At the r2SCAN ΔSCF level, an O atom (neighbours Zn at 2.01 Å (which has 3 O), Zn at 2.02 Å (4 O), In at 2.24 Å (5 O), In at 2.28 Å (6 O); 2.65 Å from the defect) at an O vacancy with one H 2.7 Å away (charge -1; as H on metal; the missing O was bonded to 3 In and 1 Zn; the metals nearest to the vacant site are In at 1.5 Å, In at 2.1 Å, Zn at 2.2 Å, In at 2.4 Å and In at 3.7 Å) in a-InZnO (In:Zn = 2:1) (remark: not checked against measurements; a learned potential made the glass; it may ionize in a larger cell; metals trap two of the electrons, and in HSE06 such forms are almost never as stable as charge +1; without the cell's charged background, about 0.2 eV higher per unit of positive charge) shows an O 1s core-level shift (CLS) from the mean O binding energy in the pristine film of -0.17 eV.

According to LAK ΔSCF on r2SCAN geometries, an O atom (neighbours Ga at 1.83 Å (which has 3 O), Ga at 1.84 Å (4 O), Zn at 2.05 Å (4 O); 2.84 Å from the defect) at interstitial H (charge -1; as H on metal; nearest metals Ga at 1.6 Å, Zn at 2.1 Å, Zn at 2.8 Å, Ga at 2.9 Å and Zn at 3.5 Å) in a-GaZnO (Ga:Zn = 2:1) (remark: not checked against measurements; a learned potential made the glass; usually not the lowest form at this charge; includes a lasting rearrangement of the glass; without the cell's charged background, about 0.2 eV higher per unit of positive charge) has an O 1s core-level shift (CLS) from the mean O binding energy in the pristine film of -0.32 eV.

According to LAK ΔSCF on r2SCAN geometries, an O atom (neighbours Ga at 1.84 Å (which has 4 O), Zn at 1.97 Å (3 O), In at 2.08 Å (4 O); 2.7 Å from the defect) at an O vacancy holding one H (charge +1; as H on metal; the missing O was bonded to 2 In and 1 Zn; nearest metals In at 2.0 Å, Zn at 2.1 Å, In at 2.1 Å, Zn at 2.9 Å and Ga at 3.6 Å) in amorphous In-Ga-Zn oxide (In:Ga:Zn = 2:1:2) (remark: not checked against measurements; a learned potential made the glass; without the cell's charged background, about 0.2 eV higher per unit of positive charge) has an O 1s core-level shift (CLS) from the mean O binding energy in the pristine film of 0.32 eV.

According to HSE06 ΔSCF on r2SCAN+rVV10 geometries, an O atom (in O4Ru; bonded to Ru, and to C of the surface) of reacted RuO4 (turned into CH3O4Ru (with CH3 from the slab, on Si)) on (101) surface of α-cristobalite SiO2 with Si-CH3 groups at a coverage of 4.9 nm⁻² (0.61 nm⁻² coverage) (remark: not checked against measurements; other products may be lower; less sure, as electrons probably drifted into a level that the hole pulls down) has an O 1s core-level shift (CLS) from the line of O bound to Ru in gas-phase RuO4 of -1.72 eV.

According to PBEsol ΔSCF on HSE06 geometries, an O atom (bonded to 1 H at 0.96 Å and 3 Hf at 2.18 to 2.25 Å; bonded to the added H; 5.9 Å into the monoclinic HfO2 from the interface) at interstitial H (charge +1; 5.6 Å into the monoclinic HfO2 from the interface) in a stack of monoclinic HfO2(001)/amorphous SiO2 stack (remark: atoms' shifts narrowly missed their lab check; one small model of the interface) has an O 1s core-level shift (CLS) referenced to the mean binding energy within the m-HfO2 in the absence of the defect of 2.11 eV, an initial-state component of the O 1s CLS vs. the mean line in the interior of pristine m-HfO2 of 1.36 eV and an O 1s final-state shift relative to the mean line of the defect-free monoclinic HfO2 interior of 0.75 eV.

According to PBEsol ΔSCF on r2SCAN geometries, the point defect Cu_La in hexagonal La2O3 (charge -2, atom: O with 3 La at 2.30 to 2.33 Å, 2.5 Å from the defect) (remark: such values missed their lab check) has an oxygen 1s core-electron binding energy minus its value at the same site in the defect-free lattice of -0.62 eV and an O 1s core-level binding energy shift relative to the average over O sites in the perfect crystal of -0.49 eV.

According to HSE06 ΔSCF, an O atom (bonded to 1 H at 0.98 Å and 2 In at 2.15 to 2.18 Å; bonded to the added H; 5.6 Å into the amorphous In2O3 from the interface) at Al on In's site with added H (charge +3; 4.1 Å into the amorphous In2O3 from the interface) in a stack of a-HfO2 on a-In2O3 (remark: atoms' shifts narrowly missed their lab check; one small model of the interface; includes a wider rearrangement of the stack) has a core-level shift (CLS) of O 1s from its mean binding energy inside the pristine (defect-free) amorphous In2O3 of 2.17 eV.

According to PBEsol ΔSCF on HSE06 geometries, an O atom (bonded to 2 Si at 1.61 Å with an angle of 134°; 2.6 Å from the defect's centre; 1.3 Å into the amorphous SiO2 from the Si/SiO2 interface at the channel's upper face) at interstitial O (charge 0; 0.8 Å into the Si from the Si/SiO2 interface at the channel's upper face) in a stack of Si(001)/SiO2/HfO2 stack (remark: atoms' shifts narrowly missed their lab check; one small model of the interface) has a shift in the oxygen 1s binding energy from its average in the interior of the amorphous SiO2 on the channel's upper face in the structure without the defect of -0.34 eV, an initial-state part of the O 1s CLS referenced to the defect-free amorphous SiO2 mean line on the channel's upper face of -0.16 eV and an O 1s shift, final-state (screening) part, relative to the mean line inside the defect-free amorphous SiO2 on the upper face of the channel of -0.18 eV.

At the r2SCAN ΔSCF on HSE06 geometries level, an O atom (bonded to 1 H at 0.97 Å and 2 In at 2.09 to 2.17 Å; bonded to the added H; 0.9 Å into the amorphous InGaZnO4 from the interface) at a Ga vacancy with added 3 H (charge 0; 3.0 Å into the amorphous InGaZnO4 from the interface) in a stack of a-SiO2 on a-InGaZnO4 (remark: atoms' shifts narrowly missed their lab check; one small model of the interface; includes a wider rearrangement of the stack; an unsure alignment; atoms move off their sites) shows a core-level shift (CLS) of O 1s from its mean binding energy inside the pristine (defect-free) amorphous InGaZnO4 of 1.14 eV.

At the r2SCAN ΔSCF on HSE06 geometries level, an O atom (bonded to 3 Si at 1.78 to 1.82 Å; 4.5 Å from the defect's centre; 5.6 Å into the amorphous SiO2 from the interface) at an O vacancy (charge +2; 4.3 Å into the amorphous SiO2 from the interface) in a stack of (1-100) GaN capped with SiO2 (remark: atoms' shifts narrowly missed their lab check; one small model of the interface; not converged with the cell's size) shows a core-level shift (CLS) of O 1s from its mean binding energy inside the pristine (defect-free) amorphous SiO2 of 2.89 eV.

At the r2SCAN ΔSCF on r2SCAN+rVV10 geometries level, an O atom (bonded to C) of intact adsorbed CO on clean Si0.5Ge0.5(100)-p(2×2) with buckled dimers (0.82 nm⁻² coverage) (remark: not checked against measurements; one random arrangement of the alloy; less sure, as electrons probably drifted into a level that the hole pulls down) shows an O 1s core-level shift (CLS) from the line of O bound to C in gas-phase CO of -4.37 eV and a final-state relaxation contribution to the O 1s chemical shift from oxygen bonded to carbon in the free CO molecule of -5.11 eV.

At the PBEsol ΔSCF on r2SCAN+rVV10 geometries level, an O atom (in C9H21O3Ti; bonded to C and Ti; accepting an H bond from O; one of 3 alike) of the adsorbed product of the step O-H* + Ti(OiPr)4 → O-Ti(OiPr)3* + iPrOH on hydroxylated anatase TiO2(001) surface (4.7 terminal OH/nm²) (0.78 nm⁻² coverage) (remark: not checked against measurements; the real surface's full reconstruction is left out; the product may have lower forms) shows an O 1s XPS binding-energy shift w.r.t. O bonded to C and Ti in gas-phase Ti[OCH(CH3)2]4 of -0.10 eV.

According to LAK ΔSCF on r2SCAN geometries, an O atom (neighbours In at 2.03 Å (which has 4 O), In at 2.11 Å (5 O), In at 2.13 Å (6 O); 3.08 Å from the defect) at an O vacancy (charge +2; the missing O was bonded to 2 In and 1 Ga; nearest metals Ga at 2.0 Å, In at 2.5 Å, In at 3.0 Å, In at 3.2 Å and Ga at 3.4 Å) in a-InGaO (In:Ga = 3:1) (remark: not checked against measurements; a learned potential made the glass; includes a lasting rearrangement of the glass; without the cell's charged background, about 0.2 eV higher per unit of positive charge) has an O 1s core-level shift (CLS) from the mean O binding energy in the pristine film of -0.38 eV.

At the HSE06 ΔSCF on r2SCAN+rVV10 geometries level, an O atom (in C6H14O2Ti; bonded to C and Ti) of the adsorbed product of the step O-H* + O-Ti(OiPr)3* → (O)2Ti(OiPr)2* + iPrOH (earlier: Ti(OiPr)4 binds at O-H and loses OiPr as iPrOH) on hydroxylated m-HfO2(-111) with terminal and bridging OH coverages of 2.3 and 2.3 nm⁻² (0.76 nm⁻² coverage) (remark: not checked against measurements; the product may have lower forms) shows an O 1s XPS binding-energy shift w.r.t. O bonded to C and Ti in gas-phase Ti[OCH(CH3)2]4 of -0.11 eV.

According to HSE06 ΔSCF on r2SCAN geometries, an O atom (neighbours Ga at 1.85 Å (which has 4 O), In at 2.19 Å (5 O), In at 2.20 Å (6 O), In at 2.39 Å (6 O); 2.52 Å from the defect) at an O vacancy (charge +2; the missing O was bonded to 3 In; nearest metals In at 1.8 Å, In at 2.1 Å, In at 2.5 Å, In at 3.3 Å and Ga at 3.3 Å) in a-InGaO (In:Ga = 2:1) (remark: not checked against measurements; a learned potential made the glass; includes a lasting rearrangement of the glass; without the cell's charged background, about 0.2 eV higher per unit of positive charge) has an O 1s core-level shift (CLS) from the mean O binding energy in the pristine film of 0.65 eV.

At the HSE06 ΔSCF level, an O atom (bonded to 3 Zr at 2.08 to 2.18 Å; 2.6 Å from the defect's centre; 4.5 Å into the amorphous ZrO2 from the other interface) at an O vacancy (charge 0; 5.5 Å into the amorphous ZrO2 from the interface) in a stack of a-ZrO2 on a-Al2O3 (remark: atoms' shifts narrowly missed their lab check; one small model of the interface) shows a core-level shift (CLS) of O 1s from its mean binding energy inside the pristine (defect-free) amorphous ZrO2 of -0.17 eV.

At the LAK ΔSCF on r2SCAN geometries level, the O atom (of those within 4 Å) whose 1s level changes most at interstitial H (charge -1) in a-GaZnO (Ga:Zn = 1:1) (remark: not checked against measurements; a learned potential made the glass; without the cell's charged background, about 0.2 eV higher per unit of positive charge; some sites aren't minima in HSE06; some sites include a lasting rearrangement of the glass; most sites probably have a lower form) shows a mean O 1s core-level binding-energy shift over 34 sites (relative to the O mean in the defect-free film) of -0.40 eV, an O 1s core-level shift (CLS) from the mean O 1s BE of the defect-free film, minimum across 34 sites of -1.41 eV, an O 1s core-level shift (CLS) from the mean O 1s BE of the defect-free film, maximum across 34 sites of 0.62 eV, an O 1s core-level shift (CLS) from the mean O 1s binding energy of the defect-free film, averaged over the 9 sites with 2 Ga and 1 Zn nearest neighbours of -0.42 eV, an O 1s core-level shift (CLS) from the mean O 1s binding energy of the defect-free film, averaged over the 6 sites with 2 Ga and 2 Zn nearest neighbours of -0.32 eV and an O 1s core-level shift (CLS) from the mean O 1s binding energy of the defect-free film, averaged over the 8 sites with 1 Ga and 2 Zn nearest neighbours of -0.74 eV.

According to PBEsol ΔSCF on r2SCAN geometries, the (La_Zr–V_O) defect complex in monoclinic ZrO2 in No. 14 (charge +1, on the O site with 3 Zr at 2.05 to 2.16 Å, atom: O with 2 Zr at 2.00 to 2.11 Å and 1 La at 2.23 Å, 2.2 Å from the defect) (remark: such values missed their lab check) has an oxygen 1s core-electron binding energy minus its value at the same site in the defect-free lattice of -0.13 eV and an O 1s core-level binding energy shift relative to the average over O sites in the perfect crystal of -0.36 eV.

At the HSE06 ΔSCF on r2SCAN geometries level, an O atom (of a hydroxyl; neighbours In at 2.18 Å (which has 6 O), In at 2.23 Å (5 O), In at 2.32 Å (5 O); H at 0.998 Å; 1.0 Å from the defect) at interstitial H (charge +1; as a hydroxyl; nearest metals In at 2.6 Å, Ga at 2.7 Å, In at 2.7 Å, In at 2.9 Å and In at 3.0 Å) in amorphous phase of In-Ga-Zn-O with 3:1:1 cation stoichiometry (remark: a learned potential made the glass; without the cell's charged background, about 0.2 eV higher per unit of positive charge) shows an O 1s core-level shift (CLS) from the mean O binding energy in the pristine film of 1.74 eV.

According to HSE06 ΔSCF, an O atom (bonded to 1 H at 0.97 Å and 1 In at 2.09 Å with an angle of 106°; bonded to the added H; 2.6 Å into the amorphous InGa3Zn2O8 from the interface) at a Ga vacancy with added 3 H (charge 0; 2.5 Å into the amorphous InGa3Zn2O8 from the interface) in a stack of amorphous HfO2 on amorphous InGa3Zn2O8 (remark: atoms' shifts narrowly missed their lab check; one small model of the interface) has a core-level shift (CLS) of O 1s from its mean binding energy inside the pristine (defect-free) amorphous InGa3Zn2O8 of 0.29 eV.

At the r2SCAN ΔSCF level, an O atom (neighbours Zn at 1.89 Å (which has 3 O), Zn at 1.95 Å (4 O), Zn at 2.10 Å (5 O), In at 2.19 Å (5 O)) in amorphous In-Zn oxide (In:Zn = 1:5) (defect-free, quenched sample 6) (remark: not checked against measurements; a learned potential made the glass) shows an O 1s core-level shift (CLS) from the mean O binding energy in the pristine film of 0.11 eV.

At the PBEsol ΔSCF on r2SCAN geometries level, the (Mg_Hf–Ta_Hf) defect complex in ordered Hf0.5Zr0.5O2 in No. 7 (polar orthorhombic phase, Hf and Zr in alternate (001) planes, charge -1, atom: O with 1 Ta at 1.87 Å, 1 Zr at 2.22 Å and 1 Mg at 2.28 Å, 1.9 Å from the defect) (remark: such values missed their lab check) shows an oxygen 1s core-electron binding energy minus its value at the same site in the defect-free lattice of 0.09 eV and an O 1s core-level binding energy shift relative to the average over O sites in the perfect crystal of -0.14 eV.

At the LAK ΔSCF on r2SCAN geometries level, an O atom (of a hydroxyl; neighbours Ga at 1.85 Å (which has 4 O), Zn at 2.00 Å (4 O), Zn at 2.32 Å (5 O); H at 1.002 Å; 1.0 Å from the defect) at interstitial H (charge +1; as a hydroxyl; nearest metals Zn at 2.2 Å, Ga at 2.5 Å, Zn at 2.5 Å, Zn at 2.9 Å and Ga at 3.0 Å) in amorphous Ga-Zn oxide (Ga:Zn = 1:2) (remark: a learned potential made the glass; without the cell's charged background, about 0.2 eV higher per unit of positive charge) shows an O 1s core-level shift (CLS) from the mean O binding energy in the pristine film of 1.21 eV.

At the HSE06 ΔSCF on r2SCAN geometries level, O on P's site next to Si on Ga's site in zinc-blende GaP in F-43m (charge 0, atom: O with 1 Si at 1.62 Å and 1 Ga at 1.97 Å, part of the defect) (remark: such values missed their lab check; one k-point can split like atoms by about 0.3 eV) shows an O 1s core-level shift with respect to O_P in the +1 charge state of -0.55 eV.